According to DFT-HSE06, BaGeF₆ (R3̄m) has a calculated band gap of 8.56 eV.
At the DFT-r2SCAN level, KAcHf₂O₆ (Pmn2₁) (temperature: 300) shows a highest principal lattice thermal conductivity (LTC) at 300 K from an r2SCAN phonon BTE calculation of 2.42 W/m·K, a direction-averaged phonon thermal conductivity of the isotopically pure crystal at 300 K from the Boltzmann transport equation with r2SCAN of 2.30 W/m·K, a four-phonon contribution to the total scattering rate of heat-carrying phonons at 300 K (BTE, r2SCAN) of 11 % and a r2SCAN BTE mean free path Λ_50 at 50% thermal conductivity accumulation at 300 K of 3.9 nm.
According to DD-r2SCANH with spin-orbit coupling, IO₂F (C2) has a DD-r²SCANH E_g(min. direct) − E_g(fundamental) of 0.21 eV.
According to DFT-r2SCAN, WNiSi (Cmcm) has a density of 12.36 g/cm3, an energy above the convex hull of competing phases of -74 meV atom⁻¹, an atomization energy per atom of 6.18 eV/atom and a density of states at the Fermi energy of 0.42 per eV per atom.
At the DFT-r2SCAN level, AlHS₂ (Pmn2₁) shows a net magnetization of 0.00 μB per atom.
According to r2SCAN+rVV10, Sn4O(PO4)2 (I41/a) has a density of 3.94 g/cm3 and an atomization energy per atom of 4.95 eV/atom.
According to DFT-r2SCAN, Cu₂GaAlSe₂S₂ (C2) has an ε_inf of 7.33, a wavenumber of the lowest optical phonon at the Γ point of 67 cm⁻¹, a highest zone-centre vibrational frequency including the LO shift of 441 cm⁻¹ and an average polar-mode frequency ⟨ω⟩ of 235 cm⁻¹.
At the DFT-r2SCAN level, Cu2SnS2 (P-3m1) shows an electron effective mass of 0.16 m_e.
At the DFT-r2SCAN level, CuSb₂ (Pa3̄) shows a net magnetization of 0.00 μB per atom.
According to r2SCAN+rVV10, Zr2Ni2InSb (P-4m2) has a ΔH_f of -0.72 eV/atom.
According to DFT-r2SCAN, WB (Pnma) has a net magnetization of 0.00 μB per atom.
At the r2SCAN+rVV10 level, HfS₂ (P4₂/mnm) shows a density of 5.99 g/cm3, an energy above the convex hull of competing phases of 106 meV atom⁻¹ and an atomization energy per atom of 5.98 eV/atom. Measurements on HfS2 (hexagonal, P-3m1) find a density of 6 g/cm³.
According to r2SCAN+rVV10, Cs2BrCl5 (R-3m) has a density of 3.47 g/cm3, an energy above the convex hull of competing phases of -1 meV atom⁻¹ and an atomization energy per atom of 2.54 eV/atom.
According to r2SCAN+D4, GeBrCl (P3m1) has a density of 3.72 g/cm3 and an energy above the convex hull of competing phases of 65 meV atom⁻¹.
According to Boltzmann equation in r2SCAN, Na₃AgHf₂O₆ (C2/m) (temperature: 300) has an avg. lattice thermal conductivity (LTC) at 300 K with the r2SCAN meta-GGA of 2.04 W/m·K.
According to DFT-r2SCAN, LaY₂Ge (Cmcm) has a density of 5.35 g/cm3, an energy above the convex hull of competing phases of 54 meV atom⁻¹, an atomization energy per atom of 4.58 eV/atom and a density of states at the Fermi energy of 0.76 per eV per atom.